At the PET-OMat-S (machine-learned potential) level, 14H-carborundum (P3m1, no. 156) ((101̄0) biaxial strain, ε = -0.75%) shows an E_strained − E_unstrained of 2.036 meV/atom and an average in-plane stress (tensile positive) of -4.155 GPa.